Computed values

When neutral tantalum on the niobium site in Hf2TaNbC4 (space group P2/m) (32-atom cell, from the pure elements) is calculated with SCAN (remark: doubtful: it includes the strain energy of another functional's geometry), the formation energy is -0.04 eV.
We ran MACE-MPA-0 (machine-learned potential) on a neutral selenium-site vacancy in a sheet of HfSeTe (under +2% of biaxial strain in its plane, 36-atom cell, from the pure elements) and found that its formation energy is 3.10 eV.
We ran MACE-MPA-0 (machine-learned potential) on a neutral copper interstitial in 2H-copper indium oxide (space group P63/mmc) (32-atom cell, from the pure elements) and found that its formation energy is 1.77 eV.
We ran r2SCAN on neutral sulfur on the germanium site (next to 2 S and 4 Se) in a sheet of Ge2TeSSe2 (36-atom cell, from the pure elements) and found that its formation energy is 1.88 eV.